Simulation summary

* Sr2ZrTiO6 (I4/m): PET-OMat-S (machine-learned potential) (remark: doubtful: the cell and its end members may not have kept one structure) E_mix (ref. SrTiO3 and SrZrO3, both I4/mcm) 7.553 meV per atom